Computed values

Q: What does r²SCAN+rVV10 give for a surface Co atom (bonded to 7 Si, and to N of the adsorbate; 1.3 Å below the adsorbate-free surface's top heavy atom) beside intact adsorbed NO on clean CoSi2(111) surface with Si–Co–Si trilayer termination (at a coverage of 0.91/nm²)?
A: The distance from Co to its nearest bonded Si neighbour is 2.17 Å, the max. Co-Si bond distance is 2.43 Å and the surface–adsorbate Co–N bond length is 1.93 Å.